DFT results

Within CCSD(T)//ωB97X-D3(BJ), the gas-phase dissociation SbF3 → SbF2 + F (remark: not checked against measurements) is found to have a BDE(0 K) of 5.05 eV.
CH3N(CH)NH2* → CH3NCH* + NH2* on Ni(111) was studied in RPBE//rev-vdW-DF2 (remark: not checked against measurements), where its reaction energy with each species adsorbed separately equals -1.19 eV.
Within optB88-vdW//rev-vdW-DF2, CO2 adsorbed on the Ru(0001) surface precovered with 9.8 × 10^14 CO/cm² (in-plane cell area 1.02 nm²) (remark: the same calculation in rev-vdW-DF2 missed its lab check on clean surfaces; it binds differently on the clean surface) is found to have a change in adsorption energy relative to the clean surface (positive = weaker binding) of -0.12 eV.
half-Heusler MgPtSb [F-43m] was studied in r2SCAN + spin-orbit coupling (remark: not checked against measurements), where its ρ₀ × λ, isotropic constant electron mean free path equals 12.5 ×10⁻¹⁶ Ω m².
the dissociative (e,2e) reaction of gas-phase CrF leading to F⁺ and atomic Cr was studied in r2SCAN-D4//ωB97X-D3(BJ) (remark: not checked against measurements), where its thermodynamic energy threshold E_thr at 0 K equals 22.49 eV.
A complex of Si incorporated on the Al sublattice and an O monovacancy (Si_Al–V_O) in α-Al2O3 (charge +1, atom: Si with 5 O at 1.80 to 2.02 Å, part of the defect) was studied in HSE06 ΔSCF on r2SCAN geometries (remark: such values missed their lab check; the frozen core may make Si's shifts 10 to 20% too large), where its Si 2p core-level shift with respect to Si_Al in the +1 charge state equals -1.25 eV.
Within scalar-relativistic r2SCAN, a two-atom system of uncharged Mo and Ag in free space (lowest-lying state found, unrestricted orbitals) is found to have a ⟨S²⟩ at 1.3 Å of 3.79, a ⟨S²⟩ at 1.4 Å of 3.78, a ⟨S²⟩ at 1.5 Å of 8.76, a ⟨S²⟩ at 1.6 Å of 8.76, a ⟨S²⟩ at 1.8 Å of 8.77 and a ⟨S²⟩ at 2 Å of 8.81.
Within PBEsol, Zn migration by the vacancy mechanism in MnP-type NiSi [Pnma] (path: the lowest for long-range travel along one line, on Ni's site, paired with a vacancy of Ni) (remark: a rival form or path lies close; not checked against measurements) is found to have an activation energy for migration under hydrostatic strain, volume change -1.5% of 2.690 eV, an activation energy for migration under hydrostatic strain, volume change +1.5% of 2.355 eV, an activation energy for migration under -2% biaxial strain in the (001) plane of 2.278 eV, an activation energy for migration under +2% biaxial strain in the (001) plane of 2.638 eV, a migration energy at -1% strain under uniaxial stress along [100] of 2.577 eV and a migration energy at +1% strain under uniaxial stress along [100] of 2.449 eV.
Within LAK on r2SCAN geometries, an In atom (neighbours O at 2.09, 2.13, 2.14, 2.23 and 2.26 Å; nearest metal Zn at 3.26 Å; 2.48 Å from the defect) at an O vacancy (charge +1; the missing O was bonded to 1 In, 2 Ga and 1 Zn; nearest metals Ga at 1.7 Å, Zn at 1.9 Å, In at 2.5 Å, Ga at 2.7 Å and Ga at 3.0 Å) in amorphous multicomponent oxide with In, Ga and Zn cations in a mole ratio of 1:3:6 (remark: not checked against measurements; a learned potential made the glass; it may ionize in a larger cell; the isotropic part lacks core polarization; this form is never the stable one in HSE06) is found to have an a_iso(¹¹⁵In) of 365 MHz, a smallest-magnitude principal value of the ¹¹⁵In hyperfine tensor of 360 MHz, an intermediate-magnitude principal value of the ¹¹⁵In hyperfine tensor of 363 MHz and a largest-magnitude eigenvalue of the In-115 hyperfine matrix of 374 MHz.
Within DD-RSH-CAM, S incorporated on the O sublattice (S_O) in paratellurite (O2Te) is found to have a minimum S–O interatomic distance in charge state +4 of 1.54 Å, a S displacement from the ideal lattice site, charge state +4 of 1.03 Å, a minimum S–Te interatomic distance in charge state 0 of 2.32 Å, a S displacement from the ideal lattice site, charge state 0 of 0.45 Å, a minimum S–Te interatomic distance in charge state -2 of 2.31 Å and a S displacement from the ideal lattice site, charge state -2 of 0.38 Å.
Within rev-vdW-DF2, free-standing monolayer phosphorene with an Co adatom (remark: the same atoms are lower as another defect; not checked against measurements) is found to have a binding energy of the free neutral atom to the sheet (positive if bound) of 3.69 eV.
Within ωB97M-V//r2SCAN+rVV10, ClF3/Si(100)-(2×1)-F (one F bonded to each dimer atom) (intact molecule, surface coverage 0.85 nm^-2) (remark: not checked against measurements; at best metastable, as a reacted form is lower in r2SCAN+rVV10) is found to have an Ead (negative values indicate attraction to the surface) of -0.56 eV.